Calculated properties

CH3CH(CH3)O* → CH3C(CH3)O* + H* on the Si-terminated C54-TiSi2(111) surface
functional: harmonic transition-state theory on optB88-vdW//rev-vdW-DF2
remark: the same calculation in rev-vdW-DF2 missed its lab check on barriers
log10 of the rate constant of the forward reaction in s⁻¹ at 200 °C: 0.5
log10 of the rate constant of the forward reaction in s⁻¹ at 300 °C: 2.8
log10 of the rate constant of the forward reaction in s⁻¹ at 400 °C: 4.3
common logarithm of the rate constant of the back reaction in s⁻¹ per site, at 300 °C and unit coverages: 6.6

perovskite SrTiO3, (111) film at +0.5% biaxial strain, space group Cc, pseudocubic axes a ≤ b ≤ c
functional: PBEsol on r²SCAN+rVV10 geometries
remark: not checked against measurements; its symmetry isn't settled
mean Born dynamical charge of oxygen in the a direction: -3.18 e
average Z*_bb(O): -3.20 e
average Born effective charge of O along the c axis: -3.20 e

disordered RuO2 adlayer on Ru(0001) with surface OH coverage of 3.8 per nm² (model of native RuOx on Ru), tricarbonyl(trimethylenemethane)ruthenium adsorbed on a full inhibitor layer of bis(dimethylamino)dimethylsilane (bound by SiMe2(NMe2)2 + H* → SiC4H12N* + C2H7N; 1.9 per nm²), less one molecule per cell,, 1.57 nm² periodic slab model
functional: transition-state theory on optB88-vdW//r²SCAN+rVV10
remark: not checked against measurements; its electronic state is in doubt; one patch of a glass that a learned potential made; with estimated vibrations
Arrhenius activation energy E_a,des for desorption of the intact molecule, T = 250 °C: 0.88 eV
log10(k_des/s⁻¹) for molecular desorption at 150 °C: 7.0
log10(k_des/s⁻¹) for molecular desorption at 250 °C: 9.1
log10(k_des/s⁻¹) for molecular desorption at 350 °C: 10.4

methyl-terminated OSG (SiCOH) with Me/Si ≈ 0.33 (Si30C10O55H30 cell), reaction Si-CH3 + HCl → Si-Cl + CH4 of one molecule with one Si-CH3 bond, search over bonds of this kind, lowest result
functional: r²SCAN on r²SCAN+rVV10 geometries
remark: barely checked against measurements; the glass is a bond-switching model; probably about 0.2 eV too low, to judge by coupled cluster on molecules
E(TS) − E(free molecule) − E(empty glass): 1.70 eV

B2 RuAl [#221], Hf incorporated on the Al sublattice (HfAl)
functional: RPBE
remark: not checked against measurements
relaxation volume: 8.0 Å³
formation energy sensitivity to equibiaxial tensile strain in the (001) plane, ∂E_form/∂ε: -103 meV/%
slope of defect formation energy vs. axial tensile strain, uniaxial stress in the [100] direction: -35 meV/%

near-interface oxygen vacancy in a-HfO2/a-InGaZnO4, 5.7 Å into the amorphous HfO2 from interface 1, total charge +2, reaction: H in the O vacancy + H on a nearby anion → the vacancy + H2
functional: HISS
remark: one path at one site in one model; the products have a lower arrangement; not checked against measurements
reverse activation energy: 0.29 eV

the reaction Ni(Cp)* → Ni* + (Cp)* on Si-terminated NiSi2(111)
functional: optB88-vdW//rev-vdW-DF2
remark: this method puts whole depositions too far uphill
reaction energy at infinite separation of the adsorbed species: 0.23 eV

gaseous HCNH, name: iminomethyl radical
functional: ωB97M-V//ωB97X-D3(BJ)
remark: not checked against measurements
ionisation energy (vertical): 8.84 eV
VDE (anion): 0.88 eV

the reaction CH2CO* → CH2* + CO* on Co(0001)
functional: optB88-vdW//rev-vdW-DF2
remark: not checked against measurements
reaction energy at infinite separation of the adsorbed species: -0.59 eV

vacuum-separated HfO2 (-111) slab containing 3 cation layers and constructed from the monoclinic structure (space group P21/c), H2O uptake: 4 per 44 Å² per face
functional: r²SCAN+rVV10
remark: not checked against measurements
in-plane surface stress τ in the direction of the 6.69 Å cell vector (positive in tension): 1.22 N/m
surface stress perpendicular to the 6.69 Å cell edge (tensile positive): 1.59 N/m
magnitude of the surface shear stress along the 6.69 Å cell edge: 0.01 N/m

polar orthorhombic (Pca21) Hf0.5Zr0.5O2 with Al on 6.25% of the cation sites and compensating vacancies on 1.56% of the O sites, (001) film at +1% biaxial strain, one quasi-random Hf15Zr15Al2O63 cell, single domain, axis 1 the long one and 3 along the polarization as counted from fluorite
functional: DFT-LDA
remark: not checked against measurements
C44: 67 GPa
C55: 51 GPa
C66: 97 GPa

gaseous FeF(CO)4⁺, quintet, cation of: tetracarbonylfluoroiron
functional: ωB97X-D3(BJ)
remark: a ground state's spin is unsure
E_ZPE: 0.823 eV